Calculated properties

tetragonal SrRh$_{2}$GaSi (P4/nmm, No. 129) was studied in r²SCAN (remark: metallic, and in good metals electrons carry most of the heat), where its K/G equals 2.51, its longitudinal wave speed c$_{L}$ equals 5.13 km s⁻¹, its transverse acoustic velocity equals 2.62 km s⁻¹, its average sound velocity equals 2.93 km s⁻¹, its characteristic Debye temperature Θ equals 333 K and its minimum lattice thermal conductivity equals 0.84 W/m·K.
Within r²SCAN, tetragonal LaY$_{2}$Cu (P4/mmm, No. 123) is found to have a DOS(E$_{F}$) of 1.20 per eV per atom.